- Li2Co3O6 (C2/m): r2SCAN meta-GGA energy of formation -1.59 eV per atom
- TlLuSe2 (P63/mmc): r2SCAN+rVV10 energy of formation -1.55 eV per atom
- ScVCO2 (P21/m): r2SCAN+rVV10 energy of formation -2.03 eV per atom
- Fe4BeB (I422): r2SCAN meta-GGA energy of formation -0.17 eV per atom